compound  space group  case  functional  remark  ΔE_B(Be 1s) relative to Be_C (q = -2) [eV]
carbon  Fd-3m  Be_C–S_C center, charge 0, atom: Be with 3 C at 1.61 Å and 1 S at 1.76 Å, part of the defect  HSE06 ΔSCF on r2SCAN geometries  such values missed their lab check, which had only other elements; one k-point can split like atoms by about 0.3 eV  3.25